Q: What does r²SCAN give for NaCu3S2 [P21/m]?
A: The mass per unit volume is 3.29 g/cm^3, the formation energy with respect to competing phases is 88 meV per atom and the cohesive energy is 3.57 eV/atom.

Task: estimate the r²SCAN result for TiNbC2 [I41/amd].
Answer: mass per unit volume 6.39 g/cm^3, formation energy with respect to competing phases -7 meV per atom, cohesive energy 7.43 eV/atom and density of states at the Fermi level 0.26 per eV per atom

Task: estimate the PBE result for La2NdAu3Te3 [P-62m].
Answer: mass per unit volume 8.93 g/cm^3 and formation energy with respect to competing phases 70 meV per atom

Task: estimate the r²SCAN result for NbNiPt [P42nm] (treated as non-magnetic).
Answer: mass per unit volume 13.09 g/cm^3, cohesive energy 6.10 eV/atom and density of states at the Fermi level 0.49 per eV per atom

Task: estimate the r²SCAN result for ordered W0.5Mo0.5C [P-6m2].
Answer: mass per unit volume 12.15 g/cm^3, formation energy with respect to competing phases 2 meV per atom, cohesive energy 7.37 eV/atom and density of states at the Fermi level 0.17 per eV per atom

Q: What does r²SCAN+U give for CaCo2O4 [I41/a]?
A: The mass per unit volume is 4.76 g/cm^3 and the formation energy with respect to competing phases is 103 meV per atom.

Task: estimate the r²SCAN+D3 result for RbOH·2H2O [P4mm].
Answer: mass per unit volume 2.67 g/cm^3 and formation energy with respect to competing phases -15 meV per atom

Q: What does r²SCAN give for Sc6Ni16P7 [Fm-3m]?
A: The mass per unit volume is 6.74 g/cm^3, the formation energy with respect to competing phases is 67 meV per atom, the cohesive energy is 5.03 eV/atom and the density of states at the Fermi level is 0.47 per eV per atom.

Q: What does r²SCAN give for CeCo2Ni3 [P6/mmm] (treated as non-magnetic)?
A: The mass per unit volume is 9.16 g/cm^3, the cohesive energy is 4.60 eV/atom and the density of states at the Fermi level is 1.618 per eV per atom.

Task: estimate the r²SCAN+rVV10 result for tetragonal KN3 [I4/mcm].
Answer: mass per unit volume 2.13 g/cm^3, formation energy with respect to competing phases -36 meV per atom and cohesive energy 4.07 eV/atom
When it is measured, the density is 2.04 g/cm³ (body-centred tetragonal).

Task: estimate the r²SCAN+rVV10 result for K2BeZnAs2 [Pmmn].
Answer: mass per unit volume 3.48 g/cm^3 and cohesive energy 2.81 eV/atom

Q: What does r²SCAN+U give for VPoCl6 [R3]?
A: The mass per unit volume is 3.42 g/cm^3 and the formation energy with respect to competing phases is 7 meV per atom.

Q: What does r²SCAN give for L12 YPt3 [Pm-3m]?
A: The mass per unit volume is 16.28 g/cm^3, the formation energy with respect to competing phases is -61 meV per atom, the cohesive energy is 6.35 eV/atom and the density of states at the Fermi level is 0.72 per eV per atom.

Q: What does r²SCAN+rVV10 give for NaV2HSe2 [P4/mmm]?
A: The mass per unit volume is 4.48 g/cm^3 and the cohesive energy is 4.02 eV/atom.

Task: estimate the PBE result for La2Fe3Co4 [R-3m].
Answer: mass per unit volume 8.02 g/cm^3, formation energy with respect to competing phases 117 meV per atom, cohesive energy 4.78 eV/atom and density of states at the Fermi level 1.32 per eV per atom

Q: What does PBE give for Os4Pt5Pb [Cmmm]?
A: The mass per unit volume is 20.24 g/cm^3, the cohesive energy is 6.38 eV/atom and the density of states at the Fermi level is 0.67 per eV per atom.